Simulation summary

defect chalcopyrite ZnGa2Te4 (I-4), Pb substituting for Ga (site 1 of 2), 1 in 10 / MACE-MPA-0 (machine-learned potential) / substitution energy 0.9 eV
Pb2Sc2Se5 (P-3m1), Cl substituting for Se (next to 3 Sc), 1 in 20 / LDA (remark: doubtful: it includes the strain energy of another functional's geometry) / substitution energy -1.1 eV
bronze-phase titanium dioxide, (100) slab, 17.5 Å thin film / PBEsol / surface energy per unit area 0.8 J/m^2; vs experiment: TiO2 (rutile, P42/mnm): mean surface energy = 2.2 J/m² (anhydrous surface)
Ta6CN2 (#162), neutral nitrogen vacancy (V_N), 27-atom supercell / PBE / mean outward displacement of first-shell atoms from the defect site -0.005 Å / greatest distance moved by any host atom 0.030 Å